Simulation summary

MnCl2 (10-14), reaction Mn* + 2 Cl* + CF3COOH(g) → Mn vacancy + MnCl(CF3COO)(g) + HCl(g) at a top Mn atom (originally bonded to 5 Cl), 1.58 nm² surface cell
functional: rev-vdW-DF2//r2SCAN+rVV10
remark: r2SCAN+rVV10 missed its lab check on which materials etch
energy of the overall reaction per atom removed: 2.55 eV

InF3 (01-12), reaction In* + 3 F* + Hacnac(g) → In vacancy + InF2(acnac)(g) + HF(g) (acnac = 4-iminopent-2-en-2-olate) at a top In atom (originally bonded to 6 F), 1.17 nm² surface cell
functional: ωB97M-V//r2SCAN+rVV10
remark: r2SCAN+rVV10 missed its lab check on which materials etch
energy of the overall reaction per atom removed: 3.89 eV

MgF2 (110), reaction Mg* + 2 F* + H(Me2amd)(g) → Mg vacancy + MgF(Me2amd)(g) + HF(g) (Me2amd = N,N'-dimethylacetamidinate) at a top Mg atom (originally bonded to 5 F), 1.58 nm² surface cell
functional: RPBE//r2SCAN+rVV10
remark: r2SCAN+rVV10 missed its lab check on which materials etch
energy of the overall reaction per atom removed: 4.42 eV

bulk ZrF4 crystal (C2/c), etch reaction ZrF4(s) + 2 CF3COOH(g) → ZrF2(CF3COO)2(g) + 2 HF(g)
functional: ωB97M-V//r2SCAN+rVV10
remark: only r2SCAN+rVV10 has a lab check's verdict
energy of the overall reaction per atom removed: 3.03 eV

fluorinated m-ZrO2(-111) with 18.0 F/nm², reaction Zr* + 4 F* + 4 SiH4(g) → Zr vacancy + ZrH4(g) + 4 SiH3F(g) at a top Zr atom (originally bonded to 6 F; already out on the surface, 6.4 Å from its lattice site), on a reconstructed surface, cell area 1.33 nm²
functional: ωB97M-V//r2SCAN+rVV10
remark: r2SCAN+rVV10 missed its lab check on which materials etch; the surface has many rebuilt forms, and lower ones may exist; the surface is metastable, as it has a lower form
energy of the overall reaction per atom removed: 7.30 eV

α-AlF3(01-12), six-coordinated site, reaction Al* + 3 F* + 2 SiH4(g) → Al vacancy + AlH2F(g) + 2 SiH3F(g) at a top Al atom (originally bonded to 6 F), 1.92 nm² surface cell
functional: RPBE//r2SCAN+rVV10
remark: r2SCAN+rVV10 missed its lab check on which materials etch
energy of the overall reaction per atom removed: 4.46 eV

adsorbate-free β-Ga2O3(010), reaction Ga* + 3 HCl(g) + CH3CN(g) → Ga vacancy holding 3 H + GaCl3(CH3CN)(g) at a top Ga atom (originally bonded to 3 O), 1.37 nm² surface cell
functional: rev-vdW-DF2//r2SCAN+rVV10
remark: not checked against measurements; the surface is metastable, as it has a lower form
energy of the overall reaction per atom removed: -4.55 eV

amorphous-phase HfOF2, reaction Hf* + 4 F* + 3 Sn(acac)2(g) → Hf vacancy + HfF(acac)3(g) + 3 SnF(acac)(g) at a top Hf atom (originally bonded to 6 F), 1.39 nm² surface cell
functional: ωB97M-V//r2SCAN+rVV10
remark: r2SCAN+rVV10 missed its lab check on which materials etch; one site of one small amorphous model
energy of the overall reaction per atom removed: 2.06 eV

bulk SnF4 crystal (I4/mmm), etch reaction SnF4(s) + 2 HI(g) → SnF2I2(g) + 2 HF(g)
functional: ωB97M-V//r2SCAN+rVV10
remark: only r2SCAN+rVV10 has a lab check's verdict
energy of the overall reaction per atom removed: 0.56 eV

HfF4 (100), reaction Hf* + 4 F* + 2 H2O(g) → Hf vacancy + HfF2(OH)2(g) + 2 HF(g) at a top Hf atom (originally bonded to 6 F), 1.52 nm² surface cell
functional: rev-vdW-DF2//r2SCAN+rVV10
remark: r2SCAN+rVV10 missed its lab check on which materials etch
energy of the overall reaction per atom removed: 3.69 eV

BaF2 (111), reaction Ba* + 2 F* + pyridine(g) → Ba vacancy + BaF2(py)(g) (py = pyridine) at a top Ba atom (originally bonded to 7 F), 1.48 nm² surface cell
functional: RPBE//r2SCAN+rVV10
remark: not checked against measurements
energy of the overall reaction per atom removed: 3.77 eV

adsorbate-free MgO(100), reaction Mg* + 2 iPrOH(g) → Mg vacancy holding 2 H + Mg(OiPr)2(g) at a top Mg atom (originally bonded to 5 O), 1.41 nm² surface cell
functional: rev-vdW-DF2//r2SCAN+rVV10
remark: r2SCAN+rVV10 missed its lab check on which materials etch
energy of the overall reaction per atom removed: 2.64 eV

CaF2(111), reaction Ca* + 2 F* + 2 CH3OH(g) → Ca vacancy + Ca(OCH3)2(g) + 2 HF(g) at a top Ca atom (originally bonded to 7 F), 1.52 nm² cell
functional: HSE06-D3(BJ)//r2SCAN+rVV10
remark: r2SCAN+rVV10 missed its lab check on which materials etch
energy of the overall reaction per atom removed: 7.72 eV

CdF2(111), reaction Cd* + 2 F* + 2 Sn(acac)2(g) → Cd vacancy + Cd(acac)2(g) + 2 SnF(acac)(g) at a top Cd atom (originally bonded to 7 F), 1.50 nm² cell
functional: RPBE//r2SCAN+rVV10
remark: r2SCAN+rVV10 missed its lab check on which materials etch
energy of the overall reaction per atom removed: 0.96 eV

5-coordinated surface site of FeF3 (01-12), reaction Fe* + 3 F* + Hhfac(g) → Fe vacancy + FeF2(hfac)(g) + HF(g) at a top Fe atom (originally bonded to 5 F), 1.33 nm² surface cell
functional: HSE06-D3(BJ)//r2SCAN+rVV10
remark: r2SCAN+rVV10 missed its lab check on which materials etch
energy of the overall reaction per atom removed: 3.55 eV

CuCl2 (001), reaction Cu* + 2 Cl* + 2 CF3COOH(g) → Cu vacancy + Cu(CF3COO)2(g) + 2 HCl(g) at a top Cu atom (originally bonded to 4 Cl), 1.67 nm² surface cell
functional: r2SCAN+rVV10
remark: this method missed its lab check on which materials etch; a lower magnetic state may exist
energy of the overall reaction per atom removed: 3.74 eV